{"formula": "diamond cubic Si", "sg": "Fd-3m", "case": "B on Si's site next to interstitial Li, charge 0, C3v symmetry, local vibrational mode: the highest of 2, mainly a stretch of Si-B", "xc": "r²SCAN", "wave number within the harmonic approximation [1/cm]": 650, "vibrational wavenumber in the harmonic approximation using a cell with 64 sites and a single k point [1/cm]": 638, "ω_harm (defect B: ¹¹B → ¹⁰B) [1/cm]": 676, "harmonic frequency with ⁶Li replacing ⁷Li at the defect's Li site [1/cm]": 653, "harmonic wavenumber for ²⁸Si → ³⁰Si substitution at a site 2.09 Å from the B atom of the defect [1/cm]": 648}
{"formula": "amorphous SiO2 surface carrying 4.1 × 10¹⁴ OH/cm²", "case": "band of the Si-O stretch of OH bonded to Si (mixed with the bend of OH bonded to Si; the higher in wavenumber of 2 such; one mode per cell) at the reacting site before the step O-SiHCl2* + H2O → O-SiHCl(OH)* + HCl (earlier: SiHCl3 binds at O-H and loses Cl as HCl), 1.5 nm² cell", "xc": "rev-vdW-DF2", "remark": "such values missed their lab check in r2SCAN+rVV10; one small patch, and a learned potential made the glass", "wave number (harmonic) [1/cm]": 974}